Calculated properties

Ta<sub>2</sub>NbW<sub>5</sub>(100) [I4/mmm], 11.3 Å slab; HSE12s (remark: doubtful: it includes the strain energy of another functional's geometry); surface energy: 3.42 J/m2
Pb<sub>2</sub>HgS<sub>2</sub>I<sub>2</sub>(010) [C2/m], 11.1 Å slab; PET-MAD-S 1.6+D3(BJ) (machine-learned potential); surface energy: 0.35 J/m2
Pd<sub>2</sub>In(100) [Pnma], 11.3 Å slab; PET-OMAD-S (machine-learned potential); surface energy: 1.36 J/m2
Yb3Co [Pnma], (100) surface, 3.6 Å film; r²SCAN+rVV10 (remark: doubtful: it includes the strain energy of another functional's geometry); surface energy: 0.90 J/m2
CaY<sub>3</sub>Bi<sub>4</sub>(110) [P2/c], 11.2 Å slab; r²SCAN+SOC (remark: doubtful: it includes the strain energy of another functional's geometry); surface energy: 0.74 J/m2
B3N2As [I-4m2], (100) surface, 8.5 Å film; DFT (PBEsol); surface energy: 0.42 J/m2
RhPt2Zn [I4/mmm], (100) surface, 7.7 Å film; DFT (r2SCAN); surface energy: 2.00 J/m2
Mn<sub>2</sub>GaGe(100) [I4mm], 5.4 Å slab; DFT (r2SCAN) (remark: doubtful: it includes the strain energy of another functional's geometry); surface energy: 1.57 J/m2
Ga<sub>2</sub>BiSbO<sub>8</sub>(100) [Cmmm], 9.7 Å slab; DFT-LDA (remark: doubtful: it includes the strain energy of another functional's geometry); surface energy: 1.93 J/m2
LaZrTe<sub>3</sub>(100) [C2/m], 12.6 Å slab; DFT (r2SCAN); surface energy: 0.30 J/m2
W<sub>4</sub>Rh<sub>5</sub>Zn(110) [P4/mmm], 7.8 Å slab; HISS (remark: doubtful: it includes the strain energy of another functional's geometry); surface energy: 3.22 J/m2
Zn3S2Se [P3m1], (11-20) surface, 7.7 Å film; PBEsol+D3(BJ) (remark: doubtful: it includes the strain energy of another functional's geometry); surface energy: 0.72 J/m2
Zr<sub>4</sub>N<sub>5</sub>(100) [I4/m], 3.6 Å slab; MACE-MPA-0 (machine-learned potential); surface energy: 1.59 J/m2
Ta<sub>5</sub>W(101) [P4/mmm], 12.4 Å slab; hybrid DFT (HSE06) (remark: doubtful: it includes the strain energy of another functional's geometry); surface energy: 3.04 J/m2
C54 titanium digermanide(010), 10.7 Å slab; DFT-LDA; surface energy: 1.65 J/m2
Sr<sub>2</sub>NiCu(11-20) [R3m], 8.3 Å slab; MACE-MPA-0 (machine-learned potential); surface energy: 0.57 J/m2
LaAuSi(11-20) [P-6m2], 10.8 Å slab; hybrid DFT (HSE06) (remark: doubtful: it includes the strain energy of another functional's geometry); surface energy: 1.28 J/m2
Fe2PtAu [P4/mmm], (110) surface, 7.6 Å film; DFT (r2SCAN) (remark: doubtful: it includes the strain energy of another functional's geometry); surface energy: 1.78 J/m2
CsRbPdSe<sub>2</sub>(010) [Imm2], 7.6 Å slab; TM (remark: doubtful: it includes the strain energy of another functional's geometry); surface energy: 0.41 J/m2
Li2NbO3 [C2/m], (010) surface, 13.2 Å film; HSE12+SOC (remark: doubtful: it includes the strain energy of another functional's geometry); surface energy: 1.73 J/m2
Ag<sub>2</sub>InGaSe<sub>2</sub>Te<sub>2</sub>(100) [C2], 6.2 Å slab; DFT (PBEsol) (remark: doubtful: the cells may differ in a second way, such as a distortion that only some of them made, so their differences needn't come from the stated change); surface energy: 0.51 J/m2
Ga<sub>4</sub>SiO<sub>8</sub>(001) [C2/m], 22.6 Å slab; BEEF-vdW (remark: doubtful: it includes the strain energy of another functional's geometry); surface energy: 1.33 J/m2
RbCuC2 [P4/mmm], (110) surface, 9.5 Å film; DFT (r2SCAN); surface energy: 0.17 J/m2
Ca<sub>2</sub>YAu<sub>2</sub>AgIn<sub>3</sub>(010) [Amm2], 6.8 Å slab; AM05 (remark: doubtful: it includes the strain energy of another functional's geometry); surface energy: 1.08 J/m2
Cd<sub>4</sub>HgS<sub>4</sub>Te(100) [Imm2], 4.2 Å slab; vdW-DF-cx (remark: doubtful: it includes the strain energy of another functional's geometry); surface energy: 0.44 J/m2
C14 Laves phase ScTc<sub>2</sub>(10-10), 4.5 Å slab; WC (remark: doubtful: it includes the strain energy of another functional's geometry); surface energy: 2.45 J/m2
In2AsSb [P4/nmm], (100) surface, 8.5 Å film; PET-MAD-S 1.6 (machine-learned potential); surface energy: 0.41 J/m2
LaTlSeTe(11-20) [R3m], 4.5 Å slab; PET-MAD-S 1.6 (machine-learned potential); surface energy: 0.41 J/m2
Co<sub>2</sub>GaGe(110) [Fm-3m], 6.1 Å slab; hybrid DFT (HSE06) (remark: doubtful: it includes the strain energy of another functional's geometry); surface energy: 0.99 J/m2
CaHgBr2 [R-3m], (11-20) surface, 10.4 Å film; rev-vdW-DF2 (remark: doubtful: it includes the strain energy of another functional's geometry); surface energy: 0.34 J/m2
FrKI2 [R-3m], (11-20) surface, 13.0 Å film; hybrid DFT (HSE06); surface energy: 0.14 J/m2
Pt<sub>3</sub>Cu(110) [P4/mmm], 9.7 Å slab; r²SCAN+SOC (remark: doubtful: it includes the strain energy of another functional's geometry); surface energy: 2.09 J/m2